Task: estimate the RPBE result for interstitial H in Al (space group Fm-3m) (in the lowest form on its migration path) (remark: a rival form or path lies close; the same calculation in PBEsol missed its lab check).
Answer: relaxation volume ΔV_rel 4.5 Å^3

Task: estimate the r2SCAN+rVV10 result for adsorbed Bi cluster of size n = 3 on W(110) (lowest form found, unreacted with the surface) (remark: this method missed its lab check).
Answer: energy per atom to break the cluster up completely into isolated adatoms on the surface -0.09 eV, binding energy of one atom to the rest of the adsorbed cluster, relative to an isolated adatom (positive if bound) -0.15 eV and binding energy per atom relative to free atoms (positive = bound) 4.35 eV

Task: estimate the r2SCAN on r2SCAN+rVV10 geometries result for the reaction Si-N + H2S → Si-SH + H-N of one molecule with one Si-N bond in amorphous-phase Si3N4 (at one 1.78 Å bond picked for a low transition state, with the attacked Si bonded to 4 N, and the leaving N to 3 Si at angles of 116° and 125° to the bond) (remark: the same calculation in r2SCAN+rVV10 missed its lab check on reaction energies; a learned potential made the glass; other bonds change too; the molecule splits at another bond first; the attacked bond doesn't fully break).
Answer: energy of the product minus that of the free molecule plus the empty glass 2.90 eV

Task: estimate the scalar-relativistic ωB97M-V result for the F–V pair (neutral atoms, isolated) (lowest electronic state found, relative to the separate atoms) (remark: not checked against measurements).
Answer: two-body interaction energy at 0.4 Å separation 898.5 eV, two-body interaction energy at 0.45 Å separation 650.4 eV, two-body interaction energy at 0.5 Å separation 467.6 eV, two-body interaction energy at 0.6 Å separation 244.7 eV, two-body interaction energy at 0.7 Å separation 134.5 eV and two-body interaction energy at 0.8 Å separation 77.89 eV

Task: estimate the HSE06 result for an O vacancy with added 2 F near the interface of Al2O3 on Al0.25Ga0.75N(0001) (1.1 Å into the amorphous Al2O3 from interface 2, the N face, (000-1), of Al0.25Ga0.75N against Al2O3) (remark: one site in one model; the defect moves or rebonds away from this site; not checked against measurements).
Answer: passivation energy referenced to molecular F2 (negative = exothermic, EF at mid-gap of Al0.25Ga0.75N) -8.77 eV and passivation reaction energy (negative if exothermic) from 2 HF, releasing H2 (Fermi level at mid-gap of Al0.25Ga0.75N) -2.96 eV

Q: What does B2GP-PLYP-D3(BJ)//ωB97X-D3(BJ) give for the gas-phase dissociative ionization e⁻ + TaEtCl → TaCl + C2H5⁺ + 2 e⁻ (remark: not checked against measurements; a ground state's spin is unsure; spin-contaminated)?
A: The reaction threshold energy from thermochemistry at 0 K is 11.36 eV.

Q: What does HSE06 ΔSCF on r2SCAN+rVV10 geometries give for a surface N atom (bonded to 2 H and Al, and to Hf of the adsorbate; donating 2 H bonds to N; 0.1 Å below the adsorbate-free surface's top heavy atom; one of 3 alike) beside intact adsorbed HfCl4 on AlN(0001), with NH2 on three in four of the top Al atoms and NH3 on the rest (coverage 1.00 per nm²) (remark: its lab check passed, but had no case like this; the slab has an unscreened polarization field; the slab's own field lowers the top's lines by roughly 0.55 eV against the substrate's)?
A: The N 1s binding energy (referenced to the vacuum level of the adsorbate-free surface, calibrated to one measured line) is 401.85 eV and the N 1s relative binding energy (substrate line set to zero) is 1.09 eV.

Q: What does PBE0-D3(BJ)//ωB97X-D3(BJ) give for gaseous Cu(OH)2 (name: dihydroxocopper) (remark: not checked against measurements)?
A: The IP_vert is 10.46 eV and the AIE is 10.16 eV.

Q: What does HSE06 on r2SCAN geometries give for an O atom (bonded to 1 In, 1 Ga and 1 Zn; 3.27 Å from the defect) at an O vacancy (charge +2; the missing O was bonded to 2 Ga and 1 Zn; nearest metals Ga at 2.2 Å, Zn at 2.3 Å, Ga at 2.6 Å, Zn at 3.0 Å and Ga at 3.3 Å) in low-density non-crystalline InGaZnO4 (mass density 5.24 g/cm³) (remark: such values missed their lab check; a learned potential made the glass; the structure isn't a minimum in HSE06; includes a lasting rearrangement of the glass)?
A: The ¹⁷O quadrupole coupling constant (C_Q) is 4.93 MHz.

Task: estimate the RPBE ΔSCF on r2SCAN+rVV10 geometries result for a surface Al atom (bonded to 6 Ru and 3 Al, and to 2 C of the adsorbate; 0.3 Å below the adsorbate-free surface's top heavy atom) beside reacted thiophene (rearranged) on bare RuAl(110) (coverage 1.00 per nm²) (remark: its lab check passed, but had no case like this; its calibration, in a metal, may not carry over; other products may be lower).
Answer: Al 2p3/2 core-level binding energy relative to EF (calibrated against one experimental peak) 72.05 eV

Task: estimate the DD-PBE0 on r2SCAN geometries result for an interstitial Ga in organosilicate glass (SiCOH) with CH2 making up a quarter of the inter-silicon bridges (charge +1, Fermi level at mid-gap, mean over cells' lowest sites) (remark: not checked against measurements; the glass is a bond-switching model).
Answer: E_sol vs. isolated Ga atom -1.41 eV

Q: What does a collision-limit estimate on ωB97M(2)//PBE0-D3(BJ) give for the gas-phase reaction Mo(O)Et4 → Mo(O)Et3 + Et (remark: not checked against measurements)?
A: The log10(k∞,max/s⁻¹) at 200 °C is 4.9, the log10(k∞,max/s⁻¹) at 300 °C is 7.7 and the log10(k∞,max/s⁻¹) at 400 °C is 9.7.

Q: What does B2GP-PLYP-D3(BJ)//ωB97X-D3(BJ) give for the gas-phase dissociative electron attachment e⁻ + AlMe(OMe)2 → Al(OMe)2 + CH3⁻ (remark: not checked against measurements)?
A: The reaction threshold energy from thermochemistry at 0 K is 3.56 eV.

Task: estimate the HSE06 on r2SCAN geometries result for an O atom (neighbours Ga at 1.82 Å (which has 3 O), Ga at 1.90 Å (6 O), In at 2.16 Å (6 O); 3.12 Å from the defect) at an O vacancy (charge +1; the missing O was bonded to 2 In and 2 Ga; nearest metals Ga at 1.7 Å, In at 2.0 Å, In at 2.4 Å, Ga at 2.5 Å and Ga at 3.4 Å) in a-InGaO (In:Ga = 1:2) (remark: not checked against measurements; a learned potential made the glass; this form is never the stable one in HSE06).
Answer: isotropic component of the ¹⁷O hyperfine tensor -25.2 MHz, principal value of A(¹⁷O) with the smallest magnitude -16.1 MHz, principal ¹⁷O HFCC (middle in magnitude) -16.5 MHz and largest-magnitude ¹⁷O A-tensor principal component -43.1 MHz

Task: estimate the ωB97M-V/SMD//B3LYP-D4 result for the oxidation of the Si–Sn bond in the SiGeSn cluster model SiF3-SnH3 by HO2⁻ in water (3 further explicit waters, etchant at 1 mol/L, multistep oxidation) (remark: this method missed its lab check; no saddle was found, so a constrained structure stands in for it; in ωB97M-V/SMD it lies below a neighboring minimum, so is no barrier from that side).
Answer: relative Gibbs energy of the third transition state (Si-O bond formation, 25 °C, separated reactants = 0) -51.2 kJ/mol

Q: What does TASK on r2SCAN geometries give for diamond-cubic Si (Fd-3m) with 3.12% of its atoms replaced by C (1.5×10²¹ cm⁻³) (periodic array of neutral dopants, at the undoped r2SCAN lattice, no spin-orbit coupling) (remark: not checked against measurements)?
A: The conduction band velocity renormalization v/v_undoped at the nominal Fermi level for one electron per dopant (corrected for Brillouin-zone folding) is 0.95, the conduction-band unfolding weight at the nominal Fermi energy for one electron per impurity is 90 %, the carbon admixture in the conduction band at the level reached if each dopant gave one electron is 3.6 % and the site-projected conduction-band weight (replaced atom, before doping, at the level reached with one electron per dopant) is 3.1 %.

Q: What does ωB97M-V//PBE0-D3(BJ) give for the gas-phase reaction AlH2(NEtMe) → AlH(NEtMe) + H (remark: not checked against measurements)?
A: The bond dissociation enthalpy (BDE) at 298 K is 367.3 kJ/mol, the Gibbs energy change on reaction at 298 K and 1 bar is 335 kJ/mol, the Gibbs energy change on reaction at 500 K and 1 bar is 312 kJ/mol and the Gibbs energy change on reaction at 700 K and 1 bar is 289 kJ/mol.

Task: estimate the LAK on r2SCAN geometries result for an In atom (bonded to 5 O; 2.33 Å from the defect) at an O vacancy (charge 0; the missing O was bonded to 3 In; nearest metals In at 1.8 Å, In at 1.9 Å, In at 2.3 Å, Zn at 3.1 Å and Zn at 3.2 Å) in a-InZnO (In:Zn = 1:5) (remark: such values missed their lab check, which had only other elements; a learned potential made the glass; the sign means little, as η is near 1).
Answer: quadrupole coupling constant C_Q of ¹¹⁵In -282 MHz

Task: estimate the r²SCAN result for the Si DB (back-bond neighbors: 1 Ge, 1 O, 1 Si) near the SiO2/strained Si0.5Ge0.5(001) interface (in-plane lattice constant of Si) (0.7 Å into the Si0.5Ge0.5 from interface 2) (remark: one site in one model; the same calculation in HSE06 failed its lab check on Si and SiC).
Answer: U_eff (q = 0) 0.76 eV

Q: What does a mean-field microkinetic model on RPBE//rev-vdW-DF2 (worse than guessing on published processes) give for the Ru(acac)2(CO)2/HCHO thermal ALD process for Ru on Ru(0001) (doses: 10 Pa for 2 s then 100 Pa for 10 s, with 5 s purges, acac: acetylacetonate) (remark: this model missed its lab check; the model has no sink for the precursor's carbon, so any that stays limits growth; no growth of Ru; that may be false, as this functional puts deposition too far uphill)?
A: The net GPC (Ru, 200 °C) is 0.00 atoms/nm².

Q: What does PBEsol give for S_i in Rh (space group No. 225) (remark: not checked against measurements)?
A: The relative formation energy of S (most stable site = 0) is 0.96 eV.

Task: estimate the PBE0-D3(BJ) on r2SCAN+rVV10 geometries result for the reaction Sr-O + H2O → Sr-OH + H-O of one molecule with one Sr-O bond in amorphous-phase SrTiO3 (at one 2.76 Å bond picked for a low transition state, with the attacked Sr bonded to 7 O, and the leaving O to 2 Ti and 2 Sr at angles of 93°, 95° and 135° to the bond) (remark: not checked against measurements; a learned potential made the glass; other bonds change too; the search is unsure in glasses with a metal).
Answer: reactant complex energy with respect to the isolated molecule and the empty glass -0.85 eV

Q: What does r²SCAN give for an O atom (neighbours Ga at 1.93 Å (which has 3 O), Zn at 2.03 Å (4 O), In at 2.19 Å (5 O), In at 2.33 Å (7 O); 2.81 Å from the defect) at an O vacancy (charge +1; the missing O was bonded to 1 In, 1 Ga and 1 Zn; nearest metals Ga at 1.6 Å, In at 2.0 Å, Zn at 2.4 Å, Zn at 3.2 Å and Zn at 3.3 Å) in amorphous In-Ga-Zn-O (In:Ga:Zn = 1:1:2) (remark: a learned potential made the glass; this form is never the stable one in HSE06)?
A: The s-channel spin population in the atom's projector augmented-wave sphere is 0.005 electrons and the p-orbital spin population in the atom's PAW sphere is 0.051 electrons.

Task: estimate the r2SCAN+rVV10 result for polar orthorhombic (Pca21) HfO2 with Mg on 6.25% of the cation sites and compensating vacancies on 3.12% of the O sites (stress-free, one quasi-random Hf30Mg2O62 cell).
Answer: mean BEC of Mg 2.26 e, mean BEC of Hf 5.13 e and mean BEC of O -2.56 e

Task: estimate the r2SCAN+rVV10 result for C on Sn's site in alpha-SnO (space group P4/nmm).
Answer: Bader charge on C for defect charge state q = 0 1.17 e

Task: estimate the LDA + Landauer transport result for the fcc Ir(111) / L10 TiAl(101) junction (listed from the bottom up, matched at 4:2 surface cells, strained by up to 2.5%, close-packed rows parallel) (remark: the same calculation in r2SCAN missed its lab check on sharp joins of pure metals; an idealized interface; its magnetic state is unsure).
Answer: spin-up specific resistance 2.23 fΩ m² and spin-down resistance-area product 2.23 fΩ m²

Task: estimate the rev-vdW-DF2 result for Ta(NH3)F2 adsorbed on N-terminated ε-TaN(10-11) (remark: this method missed its lab check).
Answer: E_form using solid Ta and HF, NH3 and H2 gases as references -4.91 eV

Q: What does B2GP-PLYP-D3(BJ)//ωB97X-D3(BJ) give for the gas-phase dissociative ionization e⁻ + GeMe3(acac) → GeMe3⁺ + acac + 2 e⁻ (acac: acetylacetonato) (remark: not checked against measurements)?
A: The reaction threshold energy from thermochemistry at 0 K is 9.74 eV.

Q: What does a collision-limit estimate on r2SCAN-D4//PBE0-D3(BJ) give for the gas-phase reaction MgCpPh → MgCp + Ph (remark: not checked against measurements)?
A: The log10(k∞,max/s⁻¹) at 200 °C is -13.1, the log10(k∞,max/s⁻¹) at 300 °C is -7.7 and the log10(k∞,max/s⁻¹) at 400 °C is -3.9.

Q: What does optB88-vdW//rev-vdW-DF2 give for the surface reaction RhCl2* → RhCl* + Cl* on the Si-terminated MnP-type RhSi(011) surface (axes b < a < c) (remark: the same calculation in rev-vdW-DF2 missed its lab check; no saddle was found on the path; the top lies below the separated reactants or products)?
A: The barrier along the proposed path, relative to the adsorbed reactant is -0.05 eV.

Q: What does r2SCAN+rVV10 give for HfO2 in the tetragonal P42/nmc phase with 6.25% cerium substitution on the cation sublattice (stress-free, one quasi-random Hf30Ce2O64 cell)?
A: The effective CN of Ce is 7.6, the mean bond length around Ce is 2.291 Å, the effective CN of Hf is 6.6, the mean bond length around Hf is 2.142 Å, the effective CN of O is 3.3 and the mean bond length around O is 2.150 Å.

Task: estimate the r²SCAN result for a vacancy of Zr in HfZrO4 (space group Pc) (net spin 0 μB at charge 0 and 1 μB at charge -1) (remark: the same atoms are lower as another defect).
Answer: mass-weighted structural difference ΔQ = (Σ mi ΔR_i²)^½ between charge states 0 and -1 6.53 amu^½ Å and largest atom displacement on changing charge state, 0/-1 1.09 Å